TiO2 in the rutile structure with Be on 1 of the Ti sites and H on 2 of the interstitial sites in 16 formula units, lowest-energy configuration found, relaxed to zero stress, space group P1, ideal rutile axes with a ≤ b, single domain at 0 K and constant strain / r²SCAN+rVV10 with PBEsol's Born charges and ε∞ (remark: this method missed its lab check; the rutile cell is partly reconstructed; the rutile cell can't hold a distortion that may lower it; the cell is polar, so this may be a frozen ferroelectric's response; undoped rutile TiO2 comes out much too soft) / smallest eigenvalue of the static dielectric tensor 89.1 / intermediate principal component of the diagonalized static dielectric tensor 99.5 / max. principal static k-value 197
a-TiO2 slab with 4.1 surface OH per nm², reaction [C4H9O3P]H* + Ru(EtCp)2 → [C4H9O3P]Ru(EtCp)* + EtCpH (Ru(EtCp)2 = bis(ethylcyclopentadienyl)ruthenium) at a full inhibitor layer of butylphosphonic acid (bound by BuPO3H2 + OH* → PC4H10O3* + H2O; 3.4 per nm²), slab cell with a surface area of 1.46 nm² / r²SCAN+rVV10 (remark: one patch of a glass that a learned potential made) / reacting H–C bond distance at the saddle point 1.40 Å / reacting Ru–O bond distance at the saddle point 2.13 Å / reacting O–H bond distance at the saddle point 1.21 Å / TS Ru–C distance (reacting, shortest of 5) 2.30 Å / longest reacting Ru–C bond distance in the transition-state structure, of 5 3.47 Å
trisilylamine adsorbed on bare monoclinic HfO2(-111), coverage 0.76 per nm², reacted: split into SiH3 (on O) and Si2NH6 (on Hf), 1 Si-N bond opened / HSE06-D3//r²SCAN+rVV10 (remark: not checked against measurements; other products may be lower) / reactive chemisorption energy, gas-phase reference (negative = exothermic) -2.92 eV
short-circuited thin-film capacitor of (001)-oriented P4mm BaTiO3 contacted by the SrO planes of two SrRuO3(001) electrodes, thickness 17 cation planes, terminated by TiO2, SrRuO3 in the cubic perovskite structure strained to match the ferroelectric, abrupt junctions, single-domain state / LDA on r²SCAN+rVV10 geometries (remark: not checked against measurements; a band edge may be pinned at the Fermi level) / internal electric field along the film normal (positive along the polarization) -2.0 MV/cm